Within r²SCAN, MnO$_{3}$Ti-II (at p = 10 GPa) is found to have a lattice constant a of 5.109 Å, a lattice constant c of 13.48 Å, a density of 4.930 g/cm³, a mean distance to the nearest neighbour of 1.901 Å, a shortest distance from O to its first shell of neighbours of 1.865 Å and a longest distance from O to its first shell of neighbours of 2.222 Å. In the lab, MnO3Ti (II, R3c) at ambient pressure shows a = 5.205, c = 13.699 Å (298 K). In the lab, MnO3Ti (LiNbO3 structure (MnO3Ti-II), R3c) at ambient pressure shows a density of 4.68 g/cm³.

Within LDA, cesium vanadium selenide (CsVSe$_{2}$) (C2/c, no. 15) (treated as non-magnetic) (remark: doubtful: it includes the strain energy of another functional's geometry) is found to have an energy relative to the ferromagnetic start of 12.26 meV per V atom.

Within HSE, HfS$_{8}$Se$_{2}$Sn$_{4}$ (P3m1, no. 156) is found to have a calculated smallest direct gap of 2.074 eV.

Lu4SnSiS2 (I-4m2) was studied in LDA, where its density of states within about 0.2 eV of the Fermi level equals 0.235 states/eV per atom.

Ag$_{2}$CdS$_{2}$Se$_{2}$Si (C2, no. 5) (+0.8% [010] uniaxial strain) was studied in HSE, where its calculated smallest direct gap equals 1.869 eV, its hole mass (harmonic mean over directions) equals 1.013 m_e, its energy relative to the unstrained cell equals 0.132 meV/atom and its uniaxial stress, positive in tension equals 0.266 GPa.

Within r²SCAN, lead mercury oxide (Pb$_{5}$HgO$_{6}$) (C2/m, no. 12) is found to have a mean electron effective mass of 0.25 m_e.

intermetallic NbCo$_{4}$Al$_{3}$ (I4/mmm, no. 139) ((001) biaxial strain, ε = +1%) was studied in r²SCAN, where its strain normal to the (001) plane equals -0.789 %.

Within GGA-PBEsol, intermetallic CoPt$_{5}$ (C2/m, no. 12) is found to have a formation energy of -0.04 eV/atom.